DFT results

Compound; Symmetry; System; Functional; Remark; Result
CaAu2; Imma; Fuchs–Sondheimer p = 0, no grain-boundary scattering, averaged over orientations; RPBE + a Boltzmann size-effect model; "not checked against measurements; its bulk resistivity comes from a calculation that missed its lab check"; "thin-film resistivity at 295 K and 5 nm thickness 33.8 μΩ cm; thin-film resistivity at 295 K and 10 nm thickness 25.4 μΩ cm; thin-film resistivity at 295 K and 20 nm thickness 20.9 μΩ cm; thin-film resistivity at 295 K and 50 nm thickness 18.3 μΩ cm"
LiRh3; Imm2; J ∥ [11-1] on (101), single crystal, Fuchs-Sondheimer-type diffuse surfaces with p = 0; r2SCAN + a Boltzmann size-effect model; "not checked against measurements; its bulk resistivity comes from a calculation that missed its lab check"; "thin-film resistivity at 295 K and 5 nm thickness 24.5 μΩ cm; thin-film resistivity at 295 K and 10 nm thickness 20.6 μΩ cm; thin-film resistivity at 295 K and 20 nm thickness 18.5 μΩ cm"
HfAu3; Pmmn; averaged over orientations, single crystal with fully diffuse surfaces, with the a axis shorter than b; RPBE + a Boltzmann size-effect model; "not checked against measurements; its bulk resistivity comes from a calculation that missed its lab check"; "thin-film resistivity at 295 K and 5 nm thickness 41.7 μΩ cm; thin-film resistivity at 295 K and 10 nm thickness 33.5 μΩ cm; thin-film resistivity at 295 K and 20 nm thickness 29.3 μΩ cm; thin-film resistivity at 295 K and 50 nm thickness 26.9 μΩ cm"
Lu2Ni2In; Cmmm; (010) top surface, current along [001], single crystal with fully diffuse surfaces, with the a axis shorter than b; r2SCAN + a Boltzmann size-effect model; "not checked against measurements; its bulk resistivity comes from a calculation that missed its lab check"; "thin-film resistivity at 295 K and 5 nm thickness 16.3 μΩ cm; thin-film resistivity at 295 K and 10 nm thickness 14.4 μΩ cm; thin-film resistivity at 295 K and 20 nm thickness 13.3 μΩ cm"